Computed values

## Mg2Cd3TeS4 (Cmc2_1)
r2SCAN results
magnetic moment: 0.0 μ_B/atom